Simulation summary

compound  space group  case  theory  remark  result
BeCdGe2Sb4  I-4  -  PBEsol  -  lowest optical phonon frequency at Γ (imaginary shown as negative) 46.81 1/cm
Cs2MoF5  P4/mmm  +0.75% biaxial strain in the (001) plane  PBEsol  not the ground state  highest spin moment of any atom 1.868 μ_B; E(ε) − E(0) 0.282 meV per atom; average in-plane normal stress (+ tensile, − compressive) 0.264 GPa
Na₄BaP₂  R3̄m  -  PET-MAD-S 1.6 (machine-learned potential)  -  elastic constant C44 17.19 GPa; ν (Hill average) 0.227; polycrystalline longitudinal sound velocity 4.631 km s⁻¹; isotropic aggregate V_S 2.753 km s⁻¹; elastic Debye temperature θ_D 309.4 K
PtPd₃  Pmm2  -  PET-OMAD-S (machine-learned potential)  -  formation energy per atom 0.0 eV/atom
BaSrZnCd₃Al₂Si₂  P1  -  optB88-vdW  -  N(E) within ~0.4 eV of E_F 0.283 states/eV per atom
AgCu₃Pt₂  P3m1  -  PBEsol  -  elastic constant C33 305.6 GPa; elastic constant C44 48.77 GPa; unscreened plasma energy averaged over polarisation directions 6.947 eV; intraband plasma frequency ω_p (E ∥ ab) 7.516 eV; c-axis Drude plasma frequency 5.642 eV; ρ_0λ averaged over transport directions 8.647 10⁻¹⁶ Ω m²
Y₄C₂SbP  P6̄m2  -  r2SCAN+rVV10  -  formation energy per atom -0.9 eV/atom
MgCd3Hg2Te6  P3m1  +1.2% uniaxial strain along [1-100]  PBEsol  doubtful: differences from other cells or methods may come from unequal k-meshes, smearings or other settings  lowest optical phonon frequency at Γ (imaginary shown as negative) 16.39 1/cm
CdHg₂Se₃  Cmc2₁  -  Stillinger-Weber (force field)  -  bulk modulus B 52 GPa
SiGe9  I-4m2  -1.6% uniaxial strain along [110]  PET-OMAD-S (machine-learned potential)  -  lowest optical phonon frequency at Γ (imaginary shown as negative) 59.33 1/cm
MgCd3Te4  P3m1  +1% uniaxial strain along [1-100]  MACE-MPA-0 (machine-learned potential)  -  lowest optical phonon frequency at Γ (imaginary shown as negative) 23.58 1/cm
TaIrCo4  F-43m  -  WC  -  N(E) within ~0.2 eV of E_F 1.636 states/eV per atom; spin polarization near E_F -59.97 %; highest spin moment of any atom 1.352 μ_B
Co3InN  Pm-3m  -  GAM  -  N(E) within ~0.4 eV of E_F 0.812 states/eV per atom; spin polarization near E_F -69.32 %; highest spin moment of any atom 1.136 μ_B
MgScPtCu  F4̄3m  -  LDA  -  N(E) within ~0.2 eV of E_F 0.559 states/eV per atom; avg. Fermi velocity v_F 6.181 10⁵ m/s
AsFCl₂  Cm  P = 6 GPa  rVV10  without LO-TO splitting  highest Γ-point phonon frequency 437 1/cm
In₂Ga₂Al₃As₇  R3m  -  SCAN+rVV10  doubtful: it includes the strain energy of another functional's geometry  formation energy per atom -0.4 eV/atom
Li₃LaP₂  P3̄m1  -  PET-MAD-S 1.6+D3(BJ) (machine-learned potential)  -  cell volume per atom 17 Å³ per atom
Zn₄SbPN₆  Cm  -  HSE06  -  computed minimum direct energy gap 2.892 eV
InYAuAg  F4̄3m  -  r2SCAN  -  cell volume per atom 21 Å³ per atom
AgSbSe₂  Pnma  lattice fixed to that of AgSbS₂  PBEsol  -  lowest optical phonon frequency at Γ (imaginary shown as negative) -26.85 1/cm
ScInS₂  R3̄m  -  PBEsol  -  isotropic aggregate V_S 2.711 km s⁻¹; elastic Debye temperature θ_D 322.3 K
ordered ZnSe₀.₈Te₀.₂  I4̄m2  +1% biaxial strain parallel to (100)  PBEsol  -  computed energy band gap 0.9 eV
AlB₂P₂As  Imm2  P = 5 GPa  r2SCAN  without LO-TO splitting  highest Γ-point phonon frequency 738 1/cm
Nb₃CrC₄  Pm3̄m  -  HSE06  -  N(E) within ~0.2 eV of E_F 0.253 states/eV per atom; spin polarization near E_F -18.97 %; highest spin moment of any atom 2.512 μ_B